Simulation summary

Task: estimate the DFT-PBE result for AgPb in P4/mmm (remark: doubtful: the cell and its end members may not have kept one structure).
Answer: enthalpy of mixing ΔH_mix with respect to pure Fm-3m lead and Fm-3m silver 93.32 meV/atom